DFT results

| formula | symmetry | case | method | electron affinity χ [eV] |
|---|---|---|---|---|
| orthorhombic ZnGa2O4 (zinc gallium oxide) | #74 | (011) surface plane, terminated by half a layer of Zn2Ga, with O beneath, from the bulk band edges | r2SCAN | 3.50 |